DFT results

[HSE06 hybrid DFT] tetragonal Li₂BaHfO₄ (space group I4̄2m), on the lattice of Li2BaTiO4: lowest optical phonon at the zone centre (negative if imaginary) = 136.3 cm⁻¹